Computed values

The (103̄) surface of monoclinic SrY₉Ga₂S₈ in P2/m, No. 10 was studied in DFT-PBEsol, where its work function Φ equals 2.99 eV.
The (101̄0) surface of hexagonal ReIr₃ in P6₃/mmc, No. 194 was studied in DFT-r2SCAN, where its work function Φ equals 5.39 eV.
Within DFT-r2SCAN, the (110) surface of SrCaLaCu2ZnSi3 in Ama2 is found to have a work function Φ of 3.53 eV.
The (115) surface of La5RhSn4 in Cmcm was studied in DFT-r2SCAN, where its work function Φ equals 3.37 eV.
Within DFT-r2SCAN, the (210) surface of cubic NiZnAs in P4̄3m, No. 215 (no spin) is found to have a work function Φ of 4.67 eV.
Within r²SCAN+rVV10, the (001) surface of CuMgZnTe3 in C2/m is found to have a work function Φ of 6.51 eV.
Within DFT-r2SCAN, the (110) surface of cubic Ba₂TiTaO₆ in Fm3̄m, No. 225 is found to have a work function Φ of 3.19 eV.
The (001) surface of tetragonal Ni₈Al₂Si in I4/mmm, No. 139 (no spin) was studied in DFT-r2SCAN, where its work function Φ equals 4.98 eV.
Within DFT-r2SCAN, the (001) surface of Hf3Cu2Ag in P4/nmm is found to have a work function Φ of 4.03 eV.
The (001) surface of tetragonal Sc₂AsS in P4/nmm, No. 129 was studied in DFT-r2SCAN, where its work function Φ equals 2.58 eV.
Within DFT-r2SCAN, the (31̄2̄1) surface of rhombohedral La₃Ni₄ in R3̄, No. 148 (no spin) is found to have a work function Φ of 2.33 eV.
The (100) surface of CoCu4Ge in P21/m was studied in DFT-r2SCAN, where its work function Φ equals 4.68 eV.
Within DFT-r2SCAN, the (103) surface of tetragonal CuAu₂ in I4/mmm, No. 139 is found to have a work function Φ of 5.05 eV.
Within DFT-PBEsol, the (011̄8) surface of rhombohedral Zr₂Cd₃ in R3̄m, No. 166 is found to have a work function Φ of 4.14 eV.
The (010) surface of orthorhombic Cu₅Hg₄Si in Cmmm, No. 65 was studied in DFT-r2SCAN, where its work function Φ equals 4.14 eV.
The (201) surface of tetragonal Mo₂GeB₂ in P4/mbm, No. 127 was studied in DFT-r2SCAN, where its work function Φ equals 4.33 eV.
Within DFT-r2SCAN, the (10-1) surface of Ta2Co2GeSi in P21/m (no spin) is found to have a work function Φ of 4.29 eV.
Within DFT-r2SCAN, the (130) surface of tetragonal Tb₁₅PdP₁₄ in I4/m, No. 87 is found to have a work function Φ of 3.65 eV.
The (0001) surface of rhombohedral Sr₄Ag₃As₃I₂ in R3m, No. 160 was studied in DFT-PBEsol, where its work function Φ equals 4.48 eV.
The (100) surface of tetragonal Ta₂N₃ in P4̄m2, No. 115 was studied in DFT-r2SCAN, where its work function Φ equals 3.51 eV.
Within DFT-r2SCAN, the (001) surface of tetragonal BaSc₃InN₂ in P4/nmm, No. 129 is found to have a work function Φ of 1.44 eV.
Within DFT-r2SCAN, the (10-13) surface of Zr3Ta2N4 in P63/mmc is found to have a work function Φ of 3.44 eV.
The (101̄3) surface of α-zirconium was studied in DFT-r2SCAN, where its work function Φ equals 3.50 eV. Measurements on Zr (P63/mmc) find a work function of 4.05 eV (thermionic).
The (110) surface of orthorhombic ditungsten carbide (W₂C) in Pnnm, No. 58 was studied in DFT-r2SCAN, where its work function Φ equals 4.33 eV. In the lab, W2C (phase not stated) shows a work function of 4.58 eV (Richardson constant 190 A/cm2K2).
Within DFT-r2SCAN, the (021) surface of orthorhombic HfGeSi in Cmcm, No. 63 is found to have a work function Φ of 4.68 eV.
The (010) surface of V2ZnN in Cmcm was studied in DFT-PBEsol, where its work function Φ equals 4.73 eV.
The (101̄1) surface of hexagonal Hf₅Si₃N in P6₃/mcm, No. 193 was studied in DFT-r2SCAN, where its work function Φ equals 3.43 eV.
Within DFT-r2SCAN, the (101̄2) surface of hexagonal TiW₄C₅ in P6₃/mmc, No. 194 is found to have a work function Φ of 4.37 eV.
Within DFT-PBEsol, the (001) surface of orthorhombic HfGa in Cmcm, No. 63 is found to have a work function Φ of 4.28 eV.
The (0001) surface of hexagonal LiIr in P6̄m2, No. 187 was studied in r²SCAN+rVV10, where its work function Φ equals 2.49 eV.
The (001) surface of orthorhombic Ca₂TaO₄ in Pbca, No. 61 was studied in DFT-r2SCAN, where its work function Φ equals 2.91 eV.
The (001) surface of orthorhombic MnOs₂ in Cmcm, No. 63 was studied in DFT-r2SCAN, where its work function Φ equals 4.84 eV.